First-principles data

When germanium diffusing interstitially in rhombohedral perovskite LaAlO₃ (path: the lowest for long-range travel along one line, charge +4) is calculated with r²SCAN (remark: rough, as the host's stress is far from linear; a rival form or path lies close; it may have changed its form; not checked against measurements), the diffusion barrier for the most favourable orientation under uniaxial [100] loading, strain +1% is 1.385 eV.